Computed values

## Co<sub>2</sub>Mn<sub>3</sub>O<sub>8</sub>(100) surface in Pmn2<sub>1</sub>, terminated by Mn (out of MnO) over O (out of MnO) and O
r2SCAN+U results
outer atoms move out from slab middle (Mn): -0.11 Å

## B2 LaAg(100) surface, terminated by Ag over La
DFT (r2SCAN) results
work function: 3.97 eV